DFT results

compound & case & functional & remark & log10 ν for the lowest-barrier F move to another site, ν in s⁻¹, q = -1, at 100 °C & log10 ν for the lowest-barrier F move to another site, ν in s⁻¹, q = -1, at 250 °C & log10 ν for the lowest-barrier F move to another site, ν in s⁻¹, q = -1, at 400 °C \\
\hline
interstitial F in amorphous InGaZnO4 (cooled at 3 K/ps) & mean over sites & HISS + transition-state theory with r²SCAN prefactors & a learned potential made the glass; not checked against measurements; a lower hop is often missed; one hop doesn't show how mobile it is & -0.5 & 3.3 & 5.5 \\